First-principles data

[RPBE on r2SCAN geometries] NbSi2 [P6222], Mn on Si's site, rich limits set by the pure elements or spontaneous vacancies, ignoring other compounds (remark: not checked against measurements): solution energy (Nb-rich, Mn from bulk Mn) = 0.47 eV, solution energy (Si-rich, Mn from bulk Mn) = 1.26 eV
[HSE06-D3(BJ)//r2SCAN+rVV10] Si(111) surface with each topmost Si atom bonded to one F atom, etch step (*Si)SiF3 + Cl2(g) → *SiCl + SiClF3(g) (Cl2 breaking the last Si-Si back bond; once the site has reacted with 2 F2), lateral cell size: 1.15 nm² (remark: an adsorbed atom starts beneath the surface; its k-points omit Γ, so the gap may be too wide; may include the relief of strain in an etched pit): computed gap of the thin slab with its surface states (after the step, with any gaseous product gone) = 1.93 eV, highest occupied level of the slab (after the step, with any gaseous product gone, relative to vacuum) = -7.23 eV, lowest unoccupied level of the slab (after the step, with any gaseous product gone, relative to vacuum) = -5.30 eV
[r²SCAN] B substituting for Si at the coincidence interface of tetragonal MoSi2(110) with Ti(0001), one solute atom per 0.71 nm², matched at 4:9 surface cells, rotated by 0.1°, Ti strained by 2.8% and 2.5% (remark: not checked against measurements; an idealized interface, with no sites tried inside the Ti; a lower structure may exist; a lower, rearranged form isn't counted; the conductor would break within itself first): free-surface segregation energy from a substitutional site in bulk MoSi2 (negative if bound) (solute on the MoSi2 fracture surface) = -0.34 eV
[ωB97M-V//ωB97X-D3(BJ)] gas-phase abstraction ScCp2Cl + CH3 → ScCp2 + CH3Cl (remark: this method missed its lab check on transition metals' reaction enthalpies): reaction enthalpy at 298 K = 125.6 kJ/mol, Gibbs energy of reaction at 100 °C and 1 bar = 122.7 kJ/mol, Gibbs energy of reaction at 200 °C and 1 bar = 123.0 kJ/mol, Gibbs energy of reaction at 300 °C and 1 bar = 123.6 kJ/mol, Gibbs energy of reaction at 400 °C and 1 bar = 124.4 kJ/mol
[r2SCAN on HSE06 geometries] HfZrO4 [Pc], C on O's site next to Ta on Hf's site, polar orthorhombic phase, Hf and Zr in alternate (001) planes, charge 0, spin 1/2, on the O site with 2 Hf and 1 Zr at a mean 2.11 Å, about C1 symmetry, nucleus: C with 1 Ta at 1.97 Å, 1 Hf at 2.23 Å and 1 Zr at 2.26 Å, part of the defect and with the most spin (remark: this charge is never the stable one): net spin on the atom (in its Voronoi cell) = 0.670 electrons
[r2SCAN with semicore states] amorphous indium gallium oxide with an atomic In:Ga ratio of 2:1, O atom (bonded to 2 In and 1 Ga at 1.86 to 2.12 Å), defect-free, melt-quenched sample 7 (remark: such values missed their lab check; a learned potential made the glass): quadrupole coupling C_Q of ¹⁷O = 4.25 MHz
[HSE06] wurtzite AlN [P63mc], Ge on Al's site next to Sc on Al's site, charge 0, spin 1/2, about C1 symmetry, nucleus: Ge with 4 N at 1.89 to 1.97 Å, part of the defect and with the most spin (remark: this charge is never the stable one; the isotropic part lacks core polarization): principal ⁷³Ge hyperfine value (smallest in size) = -141 MHz, principal ⁷³Ge hyperfine value (middle in size) = -142 MHz, principal ⁷³Ge hyperfine value (largest in size) = -171 MHz
[LAK on r2SCAN geometries] amorphous gallium zinc oxide with an atomic Ga:Zn ratio of 5:1, O atom (bonded to 3 Ga at 1.85 to 1.99 Å), defect-free, melt-quenched sample 5 (remark: such values missed their lab check; a learned potential made the glass): quadrupole coupling C_Q of ¹⁷O = 5.97 MHz
[HSE06 on r2SCAN+rVV10 geometries] vacancy-compensated La-doped Pca2₁ HfO2, La on 6.25% of cation sites and vacancies on 1.56% of O sites, +1% biaxially strained (111) film, disorder represented by a single Hf30La2O63 SQS, concerted polarization flip via Pbcm as the oxygens pass between cations from one side of their plane to the other (remark: not checked against measurements): switching barrier = 182.1 meV per formula unit
[transition-state theory on r2SCAN+rVV10] monoclinic HfO2(001) bearing 7.6 bridging OH per nm² (hydroxylated), reaction O-H* + O-SiH3* → (O)2SiH2* + H2 (later ligand exchange; following O-H* + SiH3(NiPr2) → O-SiH3* + HNiPr2; the grafted Si is bonded to one O of the surface), computational cell spanning 1.06 nm^2 (remark: this method missed its lab check on barriers; may be largely strain): log10 of the rate constant of crossing the barrier in s⁻¹ (100 °C) = 2.0, log10 of the rate constant of crossing the barrier in s⁻¹ (200 °C) = 4.0, log10 of the rate constant of crossing the barrier in s⁻¹ (300 °C) = 5.4, log10 of the rate constant of crossing the barrier in s⁻¹ (400 °C) = 6.3
[LAK on r2SCAN geometries] a-InGaZnO (In:Ga:Zn = 10:1:1), O atom (bonded to 3 In and 1 Zn; 3.01 Å from the defect) at an O vacancy (charge +2; the missing O was bonded to 2 In and 2 Zn; nearest metals Zn at 2.2 Å, In at 2.3 Å, In at 2.5 Å, Zn at 2.5 Å and In at 3.4 Å) (remark: such values missed their lab check; a learned potential made the glass): quadrupole coupling C_Q of ¹⁷O = 2.49 MHz
[r²SCAN] Si3≡C• dangling bond near the SiO2/4H-SiC(1-100) interface, 1.2 Å into the 4H-SiC from interface 2, total charge 0, reaction: C• + H2 → C-H + H (remark: one path at one site in one model; the same calculation in HSE06 missed its lab check): forward barrier = 0.75 eV, reverse barrier = 0.48 eV, reaction energy (final less initial state) = 0.27 eV
[HSE06 ΔSCF on r2SCAN geometries] a-InGaZnO (In:Ga:Zn = 2:1:3), random atom, undefected (remark: not checked against measurements; a learned potential made the glass): core-level Ga 2p binding-energy shift (relative to its element's mean in the defect-free film, mean over 14 sites) = 0.02 eV, core-level Ga 2p binding-energy shift (relative to its element's mean in the defect-free film, lowest of 14 sites) = -0.32 eV, core-level Ga 2p binding-energy shift (relative to its element's mean in the defect-free film, highest of 14 sites) = 0.35 eV, scatter (1σ) of the core-level Ga 2p binding-energy shift (over 14 sites) = 0.21 eV, core-level Ga 2p binding-energy shift (relative to its element's mean in the defect-free film, mean over the 9 sites where it's bonded to 4 O) = 0.09 eV, core-level Ga 2p binding-energy shift (relative to its element's mean in the defect-free film, mean over the 5 sites where it's bonded to 5 O) = -0.10 eV
[PBEsol] α-PbO2-type TiO2 supercell of 16 formula units with 1 Ti replaced by Y and another 1 by V, relaxed to zero stress, lowest-energy configuration sampled (remark: the same calculation in r2SCAN+rVV10 missed its lab check; the rutile cell can't hold a distortion that may lower it; these methods wrongly put other TiO2 phases below rutile; the α-PbO2-type cell's phonons weren't tested): energy relative to the rutile phase = -35.2 meV per formula unit
[HSE06 on r2SCAN geometries] a-InGaZnO (In:Ga:Zn = 5:1:6), O atom (bonded to 2 In, 1 Ga and 1 Zn; 3.32 Å from the defect) at an O vacancy holding two H (charge +2; as one H on metal and a hydroxyl; the missing O was bonded to 2 In and 1 Ga; nearest metals Ga at 1.8 Å, In at 2.3 Å, In at 2.4 Å, Zn at 3.4 Å and Zn at 3.7 Å) (remark: such values missed their lab check; a learned potential made the glass; the sign means little, as η is near 1): quadrupole coupling C_Q of ¹⁷O = -3.08 MHz
[RPBE] clean RuAl(110) surface with an adsorbed Fe_3 cluster, lowest-energy structure found, unreacted with the surface (remark: the same calculation in r2SCAN+rVV10 missed its lab check): binding energy per atom against isolated adatoms (positive if bound) = 0.07 eV, energy to detach one atom as an isolated adatom = 0.13 eV, energy per atom relative to the bulk metal = 0.63 eV, binding energy per atom against free atoms (positive if bound) = 3.64 eV
[RPBE on r2SCAN+rVV10 geometries] one V atom on a free-standing 1H-MoSe2 monolayer with an Se tetravacancy, two adjacent sites vacant in both the top and bottom faces (remark: not checked against measurements; leaving the opening costs more): barrier to pass through the sheet from where it lands = 0.87 eV, barrier to pass through the sheet from its deepest site = 0.67 eV
[RPBE-D3//r2SCAN+rVV10] acetic acid adsorbed on α-cristobalite SiO2(101) with 4.9 OCH3 per nm², coverage 0.61 per nm², intact (remark: not checked against measurements; distant slab atoms move, so it may depend on the cell's size): adsorption energy (negative if bound) = -0.43 eV
[LAK on r2SCAN geometries] amorphous In-Zn oxide (In:Zn = 1:3), O atom (bonded to 1 In and 3 Zn; 3.62 Å from the defect) at an O vacancy holding one H (charge -1; as H on metal; the missing O was bonded to 3 In and 1 Zn; nearest metals Zn at 1.8 Å, In at 1.9 Å, Zn at 2.0 Å, In at 2.8 Å and In at 3.7 Å) (remark: such values missed their lab check; a learned potential made the glass; it may ionize in a larger cell; metals trap two of the electrons, and in HSE06 such forms are almost never as stable as charge +1; includes a lasting rearrangement of the glass): quadrupole coupling C_Q of ¹⁷O = 1.79 MHz
[HISS] H_i near the o-HfO2(100)/a-SiO2 interface, 6.4 Å from interface 1 in a-SiO2, bonded to 1 O for q = +1 and to 1 Si for q = -1 (remark: one site in one model; the H stays a proton, with its electrons on the stack's own atoms; its depth differs with its charge; the same calculation in HSE06 missed its lab check): effective correlation energy U (charge 0) = -0.97 eV
[HSE06] diamond-cubic Ge [Fd-3m], S on Ge's site, in its lowest form at each charge: change in formation energy at a hydrostatic volume change of -1.5% (charge 0) = 13 meV, change in formation energy at a hydrostatic volume change of +1.5% (charge 0) = -18 meV, change in formation energy at -2% biaxial strain in the (001) plane in the most favourable orientation (charge 0) = -13 meV, change in formation energy at +2% biaxial strain in the (001) plane in the most favourable orientation (charge 0) = -63 meV, change in formation energy at -1% strain under uniaxial stress along [110] in the most favourable orientation (charge 0) = -39 meV, change in formation energy at +1% strain under uniaxial stress along [110] in the most favourable orientation (charge 0) = -55 meV
[HSE06 on r2SCAN geometries] BAs [F-43m], interstitial O at the B core of the 30° Shockley partial, Burgers vector 1/6⟨112⟩, line along ⟨110⟩, glide plane (111), core structure: glide set, with its core atoms paired along the line, one defect per 13.5 Å of line (remark: the same calculation in r2SCAN missed its lab check in Si): binding energy to the dislocation (positive if they attract, Fermi level 0.12 eV above the valence band) = 2.22 eV, binding energy to the dislocation (positive if they attract, Fermi level 1.16 eV above the valence band) = 2.22 eV
[optB88-vdW//rev-vdW-DF2] CH3CH(CH3)OH on O/Ru(0001) at an O precoverage of 9.8 atoms/nm², periodic surface cell of 1.02 square nanometres (remark: the same calculation in rev-vdW-DF2 missed its lab check on clean surfaces): adsorption energy (negative if bound) = -1.33 eV, change in adsorption energy from the clean surface (positive if weaker) = -0.37 eV
[PBEsol (partly with r2SCAN force constants) + T-matrix and Boltzmann transport] alpha-aluminium oxide [R-3c, rhombohedral], Zr atom occupying an Al lattice site, uncharged, 1 unpaired spin per defect, 1×10^20 defects per cm³, mean over directions (remark: the same calculation in r2SCAN missed its lab check; leaves out scattering by the defect's spin or reorientation; sensitive to a small gap between the defect's levels): lattice thermal conductivity at 300 K (with only the defect's mass change) = 29.8 W/(m K), lattice thermal conductivity at 300 K (with only the defect's force-constant change) = 28.2 W/(m K)
[r²SCAN] N on Si's site near the interface of pseudomorphic Si0.75Ge0.25 on Si(001), 0.3 Å from interface 1 on the Si0.75Ge0.25 side (remark: one site in one model; shallow levels aren't counted): stable charge with the Fermi level at the VBM of Si0.75Ge0.25 = 0.00 e, stable charge with the Fermi level at the CBM of Si0.75Ge0.25 = -1 e
[r²SCAN] TiSi2 [Cmcm], C migration by the interstitial mechanism, at the highest saddle for diffusion in three dimensions, C next to 3 Si and 2 Ti (remark: rough, from a coarse k-mesh): relaxation volume = 9.9 Å³
[ωB97M-V/SMD//B3LYP-D4] the aqueous cleavage of the Zn-O bond of Zn(OH)(H2O)2-OSn(OH)3 (a cluster model of an oxide of In, Ga, Zn or Sn, such as IGZO or ITO) by HF2⁻, 3 further explicit waters, etchant at 1 mol/L, a path on which the metal first binds the new group (remark: this method missed its lab check; the change with temperature is unreliable; the metal has fewer neighbors than in many solids, so may react far more easily than its film; the metal may hold too few waters; ωB97M-V's barriers on metals are below measured ones; forms with a further bridge, which can be much lower, were left out): Gibbs energy barrier at 80 °C (largest rise from the reactants or any minimum reached first) = 40.9 kJ/mol, log10 of the Eyring rate per bond in s⁻¹ (80 °C, 1 mol/L of etchant) = 6.8
[ωB97X-D3(BJ)] abstraction Si(OCH3)4(g) + F(g) → Si(OCH2)(OCH3)3(g) + HF(g): F-H distance (new bond in the second product) = 0.93 Å, F-H Mayer bond order (new bond in the second product) = 0.97, Hirshfeld charge on the F in the second product = -0.22 e
[B3LYP-D4/C-PCM with 12 explicit outer waters] [WO2(C7H4O3)(OH)(H2O)]− in water, octahedral, singlet, ligand bound by 1 carboxyl O and 1 phenolic O; ligand, in any protonation state: salicylate: number of hydrogen bonds accepted from the outer waters = 5
[HSE06-D3(BJ)//r2SCAN+rVV10 with a CCSD(T) cluster correction] β-Si3N4(10-10) surface with 4.5 NH2 groups and 4.5 NH groups per nm², etch step (*N)SiF3 + H2O(g) → *NH + SiF3(OH)(g) (H2O breaking the last Si-N back bond; once the site has reacted with 2 HF; the site also has a dative bond to *NH2), lateral cell size: 1.32 nm² (remark: not checked against measurements): adsorption energy before reaction (negative if bound) = -0.60 eV, reaction energy (from the separated reactants to the separated products) = -0.08 eV
[HSE06] As-vacancy defect near the interface of pseudomorphically strained Al0.25Ga0.75As on GaAs(001), GaAs side of interface 1, depth 3.5 Å, 4 Ga first neighbours (remark: one site in one model; this method missed its lab check; includes rebonding): mass-weighted displacement ΔQ between the charge states (+1/-1) = 16.5 amu^½ Å
[HSE06//r2SCAN+rVV10] initially bare hexagonal La2O3(0001), after replacing 3.3 O per nm² by 2 F each, 1.20 nm² cell (remark: a rebuilt layer, which a real surface needn't reach): highest occupied level of the slab's upper half (relative to vacuum) = -6.01 eV, lowest unoccupied level of the slab's upper half (relative to vacuum) = -1.35 eV